DFT results

LDA predicts that a neutral Sb vacancy in Ge2SbS3 in P-1 (36-atom cell, from the pure elements) (remark: doubtful: it includes the strain energy of another functional's geometry) has an E_form of 0.55 eV.
SevenNet-0 (machine-learned potential) predicts that neutral N_C in trigonal C1 N1 Ti6 in P-31c (48-atom cell, μi = μi(pure element)) has an E_form of -1.86 eV.